DFT results

Compound & System & Functional & Remark & ¹⁷O QCC (C_Q) [MHz] \\
\hline
amorphous InGaZnO4 of low density (4.75 g/cm³) & O atom (bonded to 2 In and 1 Ga; 3.15 Å from the defect) at interstitial H (charge -1; as H on metal; nearest metals In at 1.7 Å, Zn at 2.8 Å, Ga at 3.6 Å and Ga at 3.8 Å) & HSE06 on r²SCAN geometries & such values missed their lab check; a learned potential made the glass; usually not the lowest form at this charge & 5.69 \\